Within MACE-MPA-0 (machine-learned potential), FeZrYGe2 in No. 12 is found to have an isotropic shear modulus μ (Hill approximation) of 63.21 GPa, a modulus of elasticity (Hill average) of 158.1 GPa, a ν_H of 0.251, a speed of sound (longitudinal, polycrystalline) of 5.268 km s⁻¹, an isotropic aggregate V_S of 3.039 km s⁻¹ and a Debye temperature from elastic constants of 379.8 K. ordered In0.2Al0.8As0.8Sb0.2 in No. 119 ((001)-plane biaxial strain: +1.6%) was studied in GFN1-xTB (tight binding), where its V/N equals 23 Å³/atom. Within LDA, Cs2N2F in No. 12 is found to have a calculated energy band gap of 0.0 eV. Within HISS, Ta6W5Nb in Immm (-1% biaxial strain in the (001) plane) is found to have a density of states within about 0.4 eV of the Fermi energy of 0.708 states/eV per atom, a strain energy per atom of 2.251 meV atom⁻¹ and a direction-averaged in-plane stress σ_ip (positive for tension) of -2.738 GPa. BaZnSb2 in P4/nmm (+2.4% biaxial strain in the (001) plane) was studied in PET-OMAD-S (machine-learned potential), where its strain energy per atom equals 7.340 meV atom⁻¹ and its direction-averaged in-plane stress σ_ip (positive for tension) equals 1.738 GPa. Sc2H2ClBr3 in P3m1 was studied in LDA, where its V/N equals 17 Å³/atom. benitoite-type BaSi4O9 was studied in PBEsol, where its elastic tensor component C33 equals 292.4 GPa, its elastic tensor component C44 equals 69.82 GPa, its ν_H equals 0.270, its speed of sound (longitudinal, polycrystalline) equals 7.979 km s⁻¹, its isotropic aggregate V_S equals 4.477 km s⁻¹ and its Debye temperature from elastic constants equals 642.1 K. NiRuTiHf in No. 99 was studied in PET-OMat-S (machine-learned potential), where its isotropic shear modulus μ (Hill approximation) equals 49.32 GPa, its modulus of elasticity (Hill average) equals 134.9 GPa, its elastic tensor component C11 equals 252.7 GPa, its elastic tensor component C12 equals 104.5 GPa, its elastic tensor component C13 equals 153.1 GPa and its elastic tensor component C33 equals 197.7 GPa.